1. Ni2CoS4 in #141, iron-for-cobalt substitution, 1 out of 4: LAK (remark: doubtful: it includes the strain energy of another functional's geometry) substitution energy 0.6 eV
2. Li2ZnSi3 in Cm, Al substituting for Si (next to 6 Li, 1 Si and 3 Zn), 1 in 12: PET-OMAD-S (machine-learned potential) substitution energy 0.7 eV
3. ordered InP0.5As0.5 in #1, sulfur-for-phosphorus substitution (site 3 of 3), 1 out of 6: DFT-PBE substitution energy -0.2 eV
4. GeSi3 in P-4m2, P substituting for Si (next to 4 Si), 1 in 24: DFT-PBEsol substitution energy 0.2 eV